First-principles data

transition-state theory on rev-vdW-DF2//r2SCAN+rVV10 (no better than guessing on published processes) run on bare TiN(100) versus amorphous SiO2 with 4.1 OH per nm², initial uptake of tricarbonyl(1,3-cyclohexadiene)ruthenium with no inhibitor, precursor at 10 Pa (remark: this method missed its lab check on sticking probabilities; first steps on ideal surfaces, not a film's selectivity; one patch of a glass that a learned potential made; the limits are for a further step that takes 1 s or no time; the slab has a lower form; this approach missed its lab check on selectivity; uptake on SiO2 may be too low; uptake on TiN(100) may be too high) finished: lower limit of log10 of the uptake rate on TiN(100) over that on SiO2 at 150 °C = -1.4, lower limit of log10 of the uptake rate on TiN(100) over that on SiO2 at 250 °C = -1.1, lower limit of log10 of the uptake rate on TiN(100) over that on SiO2 at 350 °C = -1.0, upper bound on log10(r_TiN(100)/r_SiO2) at 150 °C = 12.9, upper bound on log10(r_TiN(100)/r_SiO2) at 250 °C = 12.1, upper bound on log10(r_TiN(100)/r_SiO2) at 350 °C = 9.7